DFT results

Within r2SCAN+U, Cr<sub>3</sub>NaO<sub>8</sub> (space group C2/m) (at 300 K) is found to have a cubic forces at classical thermal displacements percent of harmonic of 14, a four phonon percent of heat carrying phonons scattering of 23 and a tunnelling percent of conductivity of 14.